| Crystal | Case | Theory | Remark | Result |
|---|---|---|---|---|
| aqueous etch step in which water breaks the Ge-H bond of SiGe (modeled as the cluster GeH₂(SiH₃)-H) | 3 additional explicit water molecules, pure water, direct pathway without an adduct | B3LYP-D4/C-PCM | this method missed its lab check; ωB97M-V's barriers for Ge and SiGe are far above those from measured etch rates | free-energy increase ΔG at 25 °C between the two states identified by ωB97M-V as setting the barrier 190.3 kJ/mol |
| MeSO3H adsorbed on amorphous SiO2 with 2.1 OSiMe3 and 2.1 OH per nm² | adsorbed without dissociation, 0.69/nm² | rev-vdW-DF2//r2SCAN+rVV10 | not checked against measurements; distant slab atoms move, so it may depend on the cell's size; one small patch, and a learned potential made the glass; the surface is metastable, as it has a lower form | binding energy to the surface (negative if bound) -0.84 eV |